Simulation summary

Formula & Space group & Functional & Remark & Lowest direct exciton binding energy [eV] & Spectral position of the lowest-energy bright exciton [eV] & Refractive index at 589 nm including excitonic effects \\
\hline
fergusonite LuNbO4 & C2/c & HSE06+BSE & doubtful & 0.833 & 4.976 & 2.240 \\